formula	case	method	remark	result
gaseous ZnMe(Me-amd)	name: (N,N'-dimethylacetamidinato)(methyl)zinc	B2GP-PLYP-D3(BJ)//ωB97X-D3(BJ)	not checked against measurements	vertical ionisation energy (VIE) 7.59 eV; adiabatic ionization energy 7.39 eV
gaseous GaMe3(NMe3)	name: trimethyl(trimethylamine)gallium	ωB97M-V//ωB97X-D3(BJ)	not checked against measurements	vertical ionisation energy (VIE) 8.73 eV; adiabatic ionization energy 7.67 eV
gaseous Co(allyl)	name: (allyl)cobalt	ωB97M-V//ωB97X-D3(BJ)	not checked against measurements; spin-contaminated	vertical ionisation energy (VIE) 6.72 eV; adiabatic ionization energy 6.60 eV
gaseous MgCl(OMe)	name: chloro(methoxo)magnesium	PBE0-D3(BJ)//ωB97X-D3(BJ)	not checked against measurements	vertical ionisation energy (VIE) 9.74 eV; adiabatic ionization energy 9.32 eV; EA (vertical) 0.29 eV; adiabatic electron affinity EA_ad 0.82 eV; negative-ion vertical detachment energy 1.68 eV
gaseous HCN	name: hydrogen cyanide	ωB97M-V//ωB97X-D3(BJ)	-	vertical ionisation energy (VIE) 13.62 eV; adiabatic ionization energy 13.37 eV
gaseous BH3(SMe2)	name: (dimethyl sulfide)trihydridoboron	ωB97M-V//ωB97X-D3(BJ)	not checked against measurements	vertical ionisation energy (VIE) 10.14 eV; adiabatic ionization energy 9.10 eV
gaseous SO3	name: sulfur trioxide	ωB97M-V//ωB97X-D3(BJ)	-	vertical ionisation energy (VIE) 12.98 eV; adiabatic electron affinity EA_ad 2.20 eV
gaseous InH2(NH3)	name: amminedihydridoindium	r²SCAN-D4//ωB97X-D3(BJ)	not checked against measurements	vertical ionisation energy (VIE) 6.64 eV; adiabatic ionization energy 5.70 eV; EA (vertical) 0.24 eV; EA_ad (anion is a loosely bound fragment complex) 0.95 eV; VDE of the anion (dissociated into weakly bound fragments) 1.79 eV
gaseous RhCl4	name: rhodium tetrachloride	r²SCAN-D4//ωB97X-D3(BJ)	not checked against measurements	vertical ionisation energy (VIE) 9.76 eV; adiabatic ionization energy 9.48 eV; EA (vertical) 3.63 eV; adiabatic electron affinity EA_ad 4.47 eV; negative-ion vertical detachment energy 4.53 eV
gaseous MgH(iPr)	name: hydrido(isopropyl)magnesium	PBE0-D3(BJ)//ωB97X-D3(BJ)	not checked against measurements	vertical ionisation energy (VIE) 8.00 eV; adiabatic ionization energy 7.39 eV; adiabatic electron affinity EA_ad 0.29 eV; negative-ion vertical detachment energy 0.71 eV
gaseous VO(OMe)2	name: dimethoxooxovanadium	CCSD(T)//ωB97X-D3(BJ)	not checked against measurements; a large triples correction	vertical ionisation energy (VIE) 8.11 eV; adiabatic ionization energy 7.87 eV; negative-ion vertical detachment energy 1.53 eV
gaseous IrS2	name: iridium disulfide	ωB97M-V//ωB97X-D3(BJ)	not checked against measurements; spin-contaminated	vertical ionisation energy (VIE) 9.02 eV; adiabatic electron affinity EA_ad 3.14 eV
gaseous LaCl3(NCMe)	name: (acetonitrile)trichlorolanthanum	r²SCAN-D4//ωB97X-D3(BJ)	not checked against measurements	vertical ionisation energy (VIE) 9.56 eV; adiabatic ionization energy 9.13 eV; EA (vertical) 0.46 eV; adiabatic electron affinity EA_ad 1.45 eV; negative-ion vertical detachment energy 2.91 eV
gaseous BH(NH2)2	name: diaminoborane	CCSD(T)//ωB97X-D3(BJ)	-	vertical ionisation energy (VIE) 9.48 eV
gaseous RhF2Cl	name: chlorodifluororhodium	PBE0-D3(BJ)//ωB97X-D3(BJ)	not checked against measurements	vertical ionisation energy (VIE) 10.89 eV; adiabatic ionization energy 10.82 eV; EA (vertical) 3.15 eV
gaseous Zn(OiPr)	name: isopropoxozinc	ωB97M-V//ωB97X-D3(BJ)	not checked against measurements	vertical ionisation energy (VIE) 8.23 eV; EA (vertical) 1.46 eV; adiabatic electron affinity EA_ad 1.73 eV; negative-ion vertical detachment energy 2.00 eV
gaseous Te2	name: ditellurium	ωB97M-V//ωB97X-D3(BJ)	not checked against measurements; spin-contaminated	vertical ionisation energy (VIE) 8.18 eV
gaseous AlMeCl	name: chloro(methyl)aluminium	PBE0-D3(BJ)//ωB97X-D3(BJ)	not checked against measurements	vertical ionisation energy (VIE) 7.90 eV; EA (vertical) 1.03 eV; adiabatic electron affinity EA_ad 1.41 eV; negative-ion vertical detachment energy 1.75 eV
gaseous TeO2Br2	name: dibromodioxotellurium	PBE0-D3(BJ)//ωB97X-D3(BJ)	not checked against measurements	vertical ionisation energy (VIE) 11.13 eV; adiabatic ionization energy 10.57 eV; EA (vertical) 2.57 eV; adiabatic electron affinity EA_ad 3.79 eV; negative-ion vertical detachment energy 4.55 eV
gaseous WH2	name: tungsten dihydride	r²SCAN-D4//ωB97X-D3(BJ)	not checked against measurements	vertical ionisation energy (VIE) 8.47 eV; adiabatic IE with rearrangement upon ionization 8.42 eV; EA (vertical) 0.61 eV; adiabatic electron affinity EA_ad 0.72 eV; negative-ion vertical detachment energy 2.00 eV
gaseous TeCl(NCO)	name: chloro(isocyanato)tellurium	ωB97M-V//ωB97X-D3(BJ)	not checked against measurements	vertical ionisation energy (VIE) 8.79 eV; adiabatic ionization energy 8.66 eV; EA (vertical) 0.86 eV; adiabatic electron affinity EA_ad 2.66 eV; negative-ion vertical detachment energy 3.96 eV
gaseous HOBr	name: hypobromous acid	r²SCAN-D4//ωB97X-D3(BJ)	not checked against measurements	vertical ionisation energy (VIE) 10.46 eV; adiabatic ionization energy 10.37 eV; EA (vertical) 0.37 eV; EA_ad (anion is a loosely bound fragment complex) 2.01 eV; VDE of the anion (dissociated into weakly bound fragments) 4.02 eV
gaseous GaFI	name: fluoroiodogallium	B2GP-PLYP-D3(BJ)//ωB97X-D3(BJ)	not checked against measurements	vertical ionisation energy (VIE) 8.97 eV; adiabatic ionization energy 8.06 eV; adiabatic electron affinity EA_ad 3.01 eV
gaseous AsH(NH2)	name: amidohydridoarsenic	ωB97M-V//ωB97X-D3(BJ)	not checked against measurements	vertical ionisation energy (VIE) 7.59 eV; adiabatic ionization energy 7.36 eV; EA (vertical) 0.25 eV; adiabatic electron affinity EA_ad 0.77 eV; negative-ion vertical detachment energy 1.06 eV